Computed values

W2Se3Te (C2/m), sheet, 1 layer / r2SCAN+D3(BJ) (remark: doubtful) / ionization energy: 4.92 eV
rhombohedral InSbSTe2 (R3m), sheet, 3 ML / r2SCAN+D3(BJ) (remark: doubtful) / ionization energy: 5.46 eV